Simulation summary

(110) surface of molybdenum with a 2×1 superstructure of oxygen in threefold hollows at half-monolayer coverage, surface Mo atom (bonded to O and 10 Mo, and to Cl of the adsorbate; 1.1 Å below the adsorbate-free surface's top heavy atom; one of 2 alike) beside intact adsorbed MoCl5, at a coverage of 0.89/nm² | PBEsol ΔSCF on r2SCAN+rVV10 geometries (remark: its lab check passed, but had no case like this; partly dissociated, with a bond stretched by over 18%; at best metastable, as a reacted form is lower) | Fermi-referenced Mo 3d5/2 XPS binding energy calibrated to a single measured peak 228.10 eV | Mo 3d5/2 binding energy shift relative to the substrate peak 0.21 eV
Si0.5Ge0.5(100), with OH on each dimer's Si and H on its Ge, on alternate sides of the row, Mo atom (in ClMoO2; bonded to 2 O and Cl, and to O of the surface) of the adsorbed product of the step O-H* + MoO2Cl2 → O-MoO2Cl* + HCl, coverage 0.82 per nm² | PBEsol ΔSCF on r2SCAN+rVV10 geometries (remark: its lab check passed, but had no case like this; one random arrangement of the alloy; its calibration, in a metal, may not carry over; the product may have lower forms; less sure, as electrons probably drifted into a level that the hole pulls down; functionals disagree widely; less sure for a transition metal in a compound) | Mo 3d5/2 XPS peak position on a binding-energy scale zeroed at the adsorbate-free surface's vacuum level and calibrated with one measured line 235.78 eV
adsorbate-free Al (111) facet, Mo atom (bonded to 2 O and 2 Cl, and to 2 Al of the surface) of intact adsorbed MoO2Cl2, at a coverage of 0.91/nm² | PBEsol ΔSCF on r2SCAN+rVV10 geometries (remark: its lab check passed, but had no case like this; partly dissociated, with a bond stretched by over 18%; its calibration, in a metal, may not carry over; at best metastable, as a reacted form is lower; less sure for a transition metal in a compound) | Fermi-referenced Mo 3d5/2 XPS binding energy calibrated to a single measured peak 228.49 eV
a-Al2O3 between molybdenum (110) contacts, Mo atom (bonded to 1 O at 2.08 Å, 9 Mo at 2.63 to 3.14 Å and 1 Al at 3.04 Å; in the electrode's outer plane) in a stack | PBEsol ΔSCF on r2SCAN geometries (remark: atoms' shifts narrowly missed their lab check; one small model of the interface; the stack has a lower, rebuilt form) | XPS binding energy of Mo 3d5/2 with respect to the Fermi level, calibrated to a single experimental line 228.19 eV | Mo 3d core-level shift relative to the mean binding energy inside the electrode 0.06 eV | molybdenum 3d binding energy shift excluding final-state screening, measured from the average line inside the electrode 0.18 eV | total minus initial-state Mo 3d core-level shift, both referenced to the mean line inside the electrode -0.12 eV